LaO₁₂Ta₃W in #6, temperature: 1200 by PET-MAD → mean CLTE, 300 K to 1200 K (MD, universal potential) 4.8 ppm/K
BaBiCs in #194 by r2SCAN+rVV10 → magnetic moment per atom 0.00 μB per atom